formula  symmetry  functional  optical dielectric constant  lowest zone-center optical phonon frequency [cm⁻¹]  top of the phonon spectrum at Γ with the LO–TO correction applied [cm⁻¹]  static birefringence  observed
β-WO₃  Pbcn  r2SCAN+U  5.21  -28  1078  11.14  WO3 (P21/c): electronic permittivity = 5 (300 K)